Calculated properties

| Crystal | Space group | Theory | Volume [Å³ per atom] |
|---|---|---|---|
| Sr2Pb2Ge2Sb3As | No. 8 | DFT (r2SCAN) | 31 |